1. NiAgPd₂Sn₂ in #156: HSE06 mean atomic volume 16.5 Å³/atom